MS-PBEl run on Zr₂SnPtSe₈ in P3m1, neutral V_Se defect (site 8 of 8), 36-atom supercell, referenced to the pure elements (remark: doubtful: it includes the strain energy of another functional's geometry) finished: formation enthalpy = 1.89 eV
DFT (PBEsol) run on tetragonal Ag₂CdI₄ in I4̄2m, neutral V_Ag defect, 35-atom supercell, referenced to the pure elements finished: formation enthalpy = 0.86 eV
HSE06+D3(BJ) run on ordered Sn₀.₅Ge₀.₅SSe in P3m1, neutral Se_Ge defect, 24-atom supercell, referenced to the pure elements (remark: doubtful: it includes the strain energy of another functional's geometry) finished: formation enthalpy = 1.34 eV
DFT (r2SCAN) run on Ti6CoSb2 in P-62m, neutral Sb-on-Ti antisite (14-fold site), 27-atom cell, from the pure elements finished: formation enthalpy = 0.74 eV